DFT results

Calculations on filled beta-cristobalite-type CsTaN2 with DFT-HSE06 yield a magnetic moment of 0.00 μB/atom.
Calculations on KBeF3 (Pnma) with r²SCAN+rVV10 yield a magnetic moment of 0.00 μB/atom.